Crystal; Space group; Theory; Average high-frequency dielectric constant
Cd₂Cl₃Br; P6̄m2, no. 187; r²SCAN; 3.291